Simulation summary

DFT (r2SCAN) run on amorphous InGaZnO4 with a low mass density of 5.24 g cm⁻³, Zn atom (bonded to 3 O; 2.88 Å from the defect) at interstitial H (charge +1; as a hydroxyl; nearest metals Ga at 2.4 Å, Zn at 2.7 Å, Zn at 2.9 Å, Zn at 2.9 Å and Ga at 3.1 Å) (remark: such values missed their lab check; a learned potential made the glass) finished: ⁶⁷Zn quadrupole coupling constant (C_Q) = 46.4 MHz, quadrupole asymmetry parameter η = 0.64